DFT results

At the PBEsol+DMFT level, Fe6GaSi in No. 123 shows a largest lasting moment of a d shell in the paramagnet of 2.372 μB and a largest instantaneous moment of a d shell of 2.637 μB.